Calculated properties

| crystal | symmetry | functional | density of electronic states g(E) within roughly 0.4 eV on either side of the Fermi level [states/eV per atom] |
|---|---|---|---|
| Hf2TaSe6 | R-3, No. 148 | HSE06+D3(BJ) | 0.318 |